First-principles data

When rhombohedral MgSc$_{2}$O (R$\bar{3}$m) is calculated with DFT-r2SCAN, the lowest Γ-point phonon frequency excluding acoustic modes (imaginary reported as negative) is 132.7 cm⁻¹, the basal-plane resistivity due to electron-phonon scattering at room temperature is 45.61 μΩ-cm, the phonon resistivity ρ$_{ph}$ parallel to c at room temperature is 59.23 μΩ-cm, the electron-phonon interaction constant lambda is 0.425 and the electron mean free path at room temperature is 4.584 nm.
When monoclinic Rb$_{2}$GeSeTe (P2$_{1}$/m) is calculated with SevenNet-0 (machine-learned potential) (remark: doubtful: it relaxed to a cell whose proportions differ from the given one's by over 8%), the lowest Γ-point phonon frequency excluding acoustic modes (imaginary reported as negative) is 23.22 cm⁻¹.
We ran DFT-PBEsol on NbMoSi4 (C2/m) (at 4.5 GPa) and found that its lowest Γ-point phonon frequency excluding acoustic modes (imaginary reported as negative) is 201.6 cm⁻¹.
When cubic YRhS (F$\bar{4}$3m) is calculated with SevenNet-0 (machine-learned potential), the lowest Γ-point phonon frequency excluding acoustic modes (imaginary reported as negative) is -58.20 cm⁻¹.
We ran SevenNet-l3i5+D3(BJ) (machine-learned potential) on chalcopyrite ZnSnN$_{2}$ (I$\bar{4}$2d) (at 7.5 GPa) and found that its lowest Γ-point phonon frequency excluding acoustic modes (imaginary reported as negative) is 132.3 cm⁻¹.
When InNi2Ga (P4/mmm) is calculated with DFT-PBEsol, the lowest Γ-point phonon frequency excluding acoustic modes (imaginary reported as negative) is 108.2 cm⁻¹, the basal-plane resistivity due to electron-phonon scattering at room temperature is 9.741 μΩ-cm, the phonon resistivity ρ$_{ph}$ parallel to c at room temperature is 11.58 μΩ-cm, the electron-phonon interaction constant lambda is 0.392 and the electron mean free path at room temperature is 10.30 nm.
We ran DFT-r2SCAN on tetragonal SrIn$_{2}$Se$_{4}$ (I422) and found that its lowest Γ-point phonon frequency excluding acoustic modes (imaginary reported as negative) is 44.11 cm⁻¹, its ε$_{∞}$ (isotropic average) is 6.016, its orientationally averaged refractive index in the long-wavelength limit is 2.453 and its n$_{e}$ − n$_{o}$ is 0.351.
When orthorhombic BaCaBeSb$_{2}$ (Cmc2$_{1}$) is calculated with DFT-r2SCAN, the lowest Γ-point phonon frequency excluding acoustic modes (imaginary reported as negative) is 54.24 cm⁻¹.
When orthorhombic HfTaW$_{4}$ (Cmmm) is calculated with PET-OMAD-S (machine-learned potential), the lowest Γ-point phonon frequency excluding acoustic modes (imaginary reported as negative) is 129.8 cm⁻¹.
We ran DFT-PBEsol on hexagonal Zr$_{3}$PtAl$_{3}$Ge$_{2}$ (P$\bar{6}$2m) and found that its lowest Γ-point phonon frequency excluding acoustic modes (imaginary reported as negative) is 59.18 cm⁻¹, its basal-plane resistivity due to electron-phonon scattering at room temperature is 158.1 μΩ-cm, its phonon resistivity ρ$_{ph}$ parallel to c at room temperature is 317.3 μΩ-cm, its electron-phonon interaction constant lambda is 1.062 and its electron mean free path at room temperature is 1.619 nm.
When tetragonal Ca$_{2}$RhCuN (P4/mmm) is calculated with PET-OMat-S (machine-learned potential), the lowest Γ-point phonon frequency excluding acoustic modes (imaginary reported as negative) is 45.10 cm⁻¹.
When tetragonal LaAg$_{2}$Al$_{2}$ (I4/mmm) (+3% uniaxial strain along [110], other dimensions held) is calculated with DFT-HSE06, the lowest Γ-point phonon frequency excluding acoustic modes (imaginary reported as negative) is 50.76 cm⁻¹.